At the PBEsol level, tetragonal AgHoS$_2$ [I4$_1$/amd, no. 141] shows a highest spin magnetic moment among all atomic sites of 3.682 μ_B. At the r2SCAN level, cubic VSrO$_3$ [Pm$\bar{3}$m, no. 221] shows a highest spin magnetic moment among all atomic sites of 1.001 μ_B. According to PBE+U, hexagonal In$_9$Ir$_2$Eu [P6/mmm, no. 191] has a highest spin magnetic moment among all atomic sites of 6.770 μ_B. At the optB86b-vdW level, Sn2CoZnS4 [P4/mmm] (on the lattice of Pb2CoZnS4) (remark: doubtful) shows a highest spin magnetic moment among all atomic sites of 1.383 μ_B. At the HSE06 level, a free-standing 2D crystal of MnPTe$_3$ (both in-plane lattice constants changed by +3%) shows a highest spin magnetic moment among all atomic sites of 1.327 μ_B. At the PBE+U level, Rb2Sb2Ni2O7 [P-3m1] shows a highest spin magnetic moment among all atomic sites of 2.050 μ_B. At the PBE+U level, tetragonal NiCu$_2$K$_3$F$_9$ [P4/mmm, no. 123] shows a highest spin magnetic moment among all atomic sites of 1.850 μ_B. At the HSE06 level, a free-standing 2D crystal of YGdBr$_6$ (both in-plane lattice constants changed by +1%) shows a highest spin magnetic moment among all atomic sites of 6.864 μ_B. According to PBE, cubic AlCo$_2$Zr$_3$ [Fd$\bar{3}$m, no. 227] has a highest spin magnetic moment among all atomic sites of 0.000 μ_B. According to LDA (VWN), cubic Gd$_3$CSb [Pm$\bar{3}$m, no. 221] has a highest spin magnetic moment among all atomic sites of 6.942 μ_B. At the r2SCAN level, AgInMn2O6 [C2/c] shows a highest spin magnetic moment among all atomic sites of 3.620 μ_B. At the PBE level, tetragonal Al$_2$Ni$_9$Ge [P4/mmm, no. 123] shows a highest spin magnetic moment among all atomic sites of 0.000 μ_B.